DFT results

## underdense amorphous InGaZnO4 of density 5.53 g/cm³, In atom (neighbours O at 2.12, 2.17, 2.19, 2.24, 2.24 and 2.25 Å; nearest metal In at 3.19 Å; 2.73 Å from the defect) at interstitial H (charge +1; as a hydroxyl; nearest metals In at 2.7 Å, In at 2.7 Å, Ga at 2.9 Å, In at 3.6 Å and Ga at 4.0 Å)
r²SCAN results
remark: not checked against measurements; a learned potential made the glass; without the cell's charged background, about 0.2 eV higher per unit of positive charge; with the core hole its sign may differ
initial-state chemical shift of the In 1s binding energy from its mean in the defect-free film: 0.08 eV
defect-induced initial-state shift in the In 1s binding energy of the same atom: 0.17 eV